Computed values

| formula | symmetry | case | theory | specific surface energy [J/m^2] |
|---|---|---|---|---|
| Mg3Cu3Ga8 | Immm | (123) surface | DFT-r2SCAN | 0.9 |